DFT results

Co$_{2}$CaSiP (I4mm) by SCAN -> density of states within about 0.4 eV of the Fermi level 0.539 states/eV per atom
TaAu4 (C2/m), Cr substituting for Ta, 1 in 6 by v2-sregTM -> density of states within about 0.4 eV of the Fermi level 0.573 states/eV per atom, spin polarisation near the Fermi level 6.31 %, net spin moment of the cell 4.457 μB, largest spin moment on one atom 3.756 μB
FeAg$_{2}$CuO$_{4}$ (iron silver copper oxide) (P2/m), neutral vacant Cu site (VCu), 32-atom simulation cell by PBEsol -> density of states within about 0.4 eV of the Fermi level 0.461 states/eV per atom, spin polarisation near the Fermi level -46.35 %, net spin moment of the cell 6.971 μB, largest spin moment on one atom 1.608 μB
BaPdSi$_{3}$ (barium palladium silicide) (I4mm), Bi at the Si position (BiSi) (5-fold site), substituted fraction x = 1/15 by PBEsol -> density of states within about 0.4 eV of the Fermi level 0.328 states/eV per atom
ZrFeNiSi2 (I-4m2), neutral Ni-on-Zr antisite, 25-atom cell by r²SCAN -> density of states within about 0.4 eV of the Fermi level 0.572 states/eV per atom
MgLa$_{2}$Ni$_{3}$Sb$_{4}$ (magnesium lanthanum nickel antimonide) (P-4m2), neutral vacant Ni site (VNi) (5-fold site), 30-atom simulation cell by r²SCAN+rVV10 -> density of states within about 0.4 eV of the Fermi level 0.374 states/eV per atom
intermetallic Sc$_{4}$AuGa$_{3}$ (P4/mmm), neutral Au antisite on the Ga site (AuGa) (site 2 of 2), 32-atom simulation cell by r²SCAN+rVV10 -> density of states within about 0.4 eV of the Fermi level 0.576 states/eV per atom
Bi$_{4}$Y$_{5}$La$_{3}$As$_{2}$Te$_{2}$ (Cm) by optB88-vdW -> density of states within about 0.4 eV of the Fermi level 0.347 states/eV per atom
Pt3SSe3Te2 (Cm) by rVV10 -> density of states within about 0.4 eV of the Fermi level 0.301 states/eV per atom
Al$_{2}$PSb (R-3m) by HSE06 -> density of states within about 0.4 eV of the Fermi level 0.299 states/eV per atom
MgPt4Ni2Pd2 (Imm2) by PBEsol -> density of states within about 0.4 eV of the Fermi level 1.249 states/eV per atom, spin polarisation near the Fermi level -16.76 %, shear modulus (Hill average) 83.40 GPa, Young's modulus (Hill average) 220.9 GPa, highest zone-centre vibration of the computed cell 328.3 cm⁻¹, largest spin moment on one atom 0.424 μB
intermetallic Ti$_{4}$PdCo (P2/m) by OFR2 -> density of states within about 0.4 eV of the Fermi level 0.829 states/eV per atom